Calculated properties

Within rev-vdW-DF2, the band of the Si-O stretch of OH bonded to Si (mixed with the motion of the slab's own bonds; 3 modes per cell) at the reacting site after the step O-H* + HfI4 → O-HfI3* + HI on α-cristobalite SiO2(101) slab bearing 4.9 single silanols (≡Si-OH) per square nanometer of surface (in-plane cell area of 1.6 nm²) (remark: the product may have lower forms) is found to have a mean bond length ⟨r⟩ of the stretching bonds of 1.635 angstrom. Within optB88-vdW//rev-vdW-DF2, *CH3OH → *CH3O + *H on C2H5*-precovered Ru(10-15), 5.9 C2H5* nm⁻² (in-plane cell area 1.35 nm²) (remark: not checked against measurements; the layer rearranges into a higher form than its reference, and a lower one may exist; the layer rearranges into a lower form than its reference; the layer has a lower arrangement that the search missed; the search may have missed a lower arrangement of the layer) is found to have a ΔE_rxn (species adsorbed separately) of -0.41 eV. Within DFT-HSE06, a vacancy of Y in cubic Y2O3 [Ia-3] (on the Y site with 6 O neighbours at a mean 2.28 Å, net spin 2 μB at charge +1 and 1 μB at charge 0) (remark: the carrier moves to other atoms on the way, and a lower barrier may exist; the host also self-traps holes; such barriers missed their lab check, and real ones can be far lower) is found to have a height of the crossing point above the initial-state minimum in the configuration coordinate diagram, hole capture at q = 0 of 0.00 eV and a nonradiative hole capture barrier in the Marcus approximation, charge state 0 before capture of 0.01 eV. Within r2SCAN on HSE06 geometries, Ta(Hf)-Ca(Hf) in monoclinic hafnium dioxide (charge 0, spin 1/2, about C1 symmetry, nucleus: Hf with 7 O at 2.02 to 2.36 Å, 2.04 Å from the atom with the most spin) (remark: this charge is never the stable one; the isotropic part lacks core polarization) is found to have an isotropic hyperfine coupling constant of ¹⁷⁷Hf of -23.0 MHz and a dipolar ¹⁷⁷Hf hyperfine coupling constant T (A∥ = a_iso + 2T) of -1.00 MHz.